Within PBEsol, a nanosheet of B2NSb (in-plane strain: +2.25%, biaxial) is found to have a lowest optical phonon at the zone centre (negative if imaginary) of 134.2 cm⁻¹.

Within PET-OMat-S (machine-learned potential), trigonal RuNiCu9Al (P3m1) is found to have a lowest optical phonon at the zone centre (negative if imaginary) of 58.26 cm⁻¹.

Within PET-OMat-S (machine-learned potential), monoclinic Cs2SnIClBr2 (Pm) is found to have a lowest optical phonon at the zone centre (negative if imaginary) of -79.93 cm⁻¹.

orthorhombic MgCd3Nb4Bi4 (Amm2) was studied in PET-OMat-S (machine-learned potential), where its lowest optical phonon at the zone centre (negative if imaginary) equals 36.80 cm⁻¹.